Calculated properties

formula; system; method; remark; O 1s core ionization energy (relative to the vacuum level of the surface with no adsorbate, calibrated using one experimental peak) [eV]; EB(O 1s) − EB(substrate O 1s) [eV]
hydroxylated α-cristobalite SiO2(101) (single silanols, 4.9 OH/nm²); "surface O atom (bonded to Si, and to Si of the adsorbate; level with the adsorbate-free surface's top heavy atom) beside the adsorbed product of the step O-SiMe2(NMe2)* + HCOOH → O-SiMe2(O2CH)* + HNMe2 (earlier: SiMe2(NMe2)2 binds at O-H and loses NMe2 as HNMe2), adsorbate coverage of 0.61 per nm²"; HSE06 ΔSCF on r2SCAN+rVV10 geometries; "its lab check passed, but had no case like this; the product may have lower forms"; 537.97; 0.02